Simulation summary

SnSbF6 in Fm-3m, 119Sn Mössbauer spectrum | r2SCAN | isomer shift against CaSnO3 or SnO2 (Sn): 2.46 mm/s | quadrupole splitting (Sn): 0.00 mm/s
wolframite-type FeNbO4 | r²SCAN+U | mean spins with what they induce (Fe): 5 μB
Sr2CaPd4Sb3 in P-4m2, no. 115 | r2SCAN | unscreened plasma energy of free electrons: 3.33 eV | least unscreened plasma energy over polarisations: 2.92 eV | lowest plasmon: 12.50 eV | sunlight absorbed by an opaque piece: 52 % | daylight through a 10 nm film: 47 % | width of hyperbolic range: 0.00 eV
LaCu3Ni4O12 in Im-3, no. 204 | r²SCAN+U | formation energy: -1.27 eV per atom
Zr6RhAu in Pm-3, no. 200 | r2SCAN (remark: elastically unstable) | density: 8.61 g/cm³
Y2Sc3S6 in C2/m, no. 12 | r2SCAN | elastic constant (C44): 69.7 GPa | elastic constant (C55): 69.6 GPa | elastic constant (C66): 53.8 GPa | elastic constant (C15): -22.0 GPa | elastic constant (C25): 22.3 GPa | elastic constant (C35): 0.0 GPa
Sr2Co2O5 in Cm, no. 8 | r²SCAN+U | shear modulus: 36.1 GPa | Young's modulus: 93.9 GPa | Poisson ratio: 0.30 | density: 4.96 g/cm³ | hydrostatic bulk modulus: 75.7 GPa | universal anisotropy index: 0.28
beta-quartz GeO2 in P6_222, no. 180 | r2SCAN | electron mass (in the ab plane): 0.42 m_e | electron mass (along c): 0.38 m_e
C14 Laves phase DyMg2 | r2SCAN | width of hyperbolic range: 0.00 eV | mean interband ε2 from 800 to 2500 nm: 41
ScMg3Rh4 in R-3m | r2SCAN | absorption of a small sphere in water (400 to 700 nm): 22 μm²/μm³ | absorption of a small sphere in water (700 to 1350 nm): 6.7 μm²/μm³
Li3Al2RhO6 in C2/m, no. 12 | r2SCAN | mean Bader basin volume (Li): 2.9 Å³ | mean Bader basin volume (Al): 3.1 Å³ | mean Bader basin volume (Rh): 11.6 Å³ | mean Bader basin volume (O): 12.5 Å³
La3Au4Zn4 in Immm, no. 71 | r2SCAN | states at the Fermi level: 0.67 per eV per atom
Y3AuGe3 in C2/m, no. 12 | r2SCAN (remark: metallic, and in good metals electrons carry most of the heat) | bulk over shear modulus: 1.64 | longitudinal sound speed: 4.72 km/s | transverse sound speed: 2.74 km/s | mean sound speed: 3.04 km/s | Debye temperature: 324 K | minimum lattice thermal conductivity: 0.73 W/(m K)
CoRuIr3 in C2/m, no. 12 | r2SCAN | states at Fermi level with spin-orbit coupling: 0.90 per eV per atom | cohesive energy with spin-orbit coupling: 5.98 eV/atom
1T-TiTe2 in P-3m1, no. 164 | r²SCAN+rVV10 | states at Fermi level with spin-orbit coupling: 0.44 per eV per atom
K2Cd(CO3)2 in R-3m, no. 166 | r²SCAN shifted to the HSE06 gap | onset of direct absorption at 1 per μm: 6.04 eV | calculated onset above band gap: 1.44 eV | onset of direct absorption at 10 per μm: 6.60 eV | direct absorption at 589 nm: 0.00 per μm | efficiency of an ideal solar cell 0.5 μm thick by direct absorption: 0.0 %
CaNiPdGa2 in I-4m2, no. 119 | r2SCAN | volume: 17.6 Å³ per atom
Ag4Au3In in Immm, no. 71 | r2SCAN | formation energy: -0.10 eV per atom
C15H13BrO4 in P-1 | HSE06 | calculated least direct gap: 4.95 eV | calculated band gap with spin-orbit coupling: 4.88 eV
LiBaCeTe3 in Cmcm | r²SCAN+rVV10 | magnetic moment: 0.00 μB per atom
PbBiO2F in P3m1, no. 156 | r²SCAN+rVV10 | hole mass (in the ab plane): 1.4 m_e | hole mass (along c): 1.9 m_e
MnGa2MoO8 in Cmmm, no. 65 | r²SCAN+U | hole mass (along a): 1.4 m_e | hole mass (along b): 2.3 m_e | hole mass (along c): 2.7 m_e
Sc5Bi3 in P6_3/mcm, no. 193 | r2SCAN | shear modulus: 37.0 GPa | Young's modulus: 94.5 GPa | Poisson ratio: 0.28 | density: 7.27 g/cm³ | hydrostatic bulk modulus: 70.6 GPa | universal anisotropy index: 0.22
LaIr2As2 in P4/nmm, no. 129 | r2SCAN | resistivity times mean free path along worst axis: 30.5 ×10⁻¹⁶ Ω m²